1. a Si dangling bond (backed by two Si and one O) near the interface of HfSiO4 on Si(001), 0.7 Å into the Si from interface 1, the upper (001) face of Si against HfSiO4, total charge 0, reaction: Si-H + HCl → Si-Cl + H2: HSE06 (remark: one path at one site in one model; not checked against measurements) energy of the initial state relative to the neutral passivated site alone and HCl in the gas 1.22 eV, energy of the transition state relative to the neutral passivated site alone and HCl in the gas 1.94 eV, reaction energy from separated reactants to separated products -0.31 eV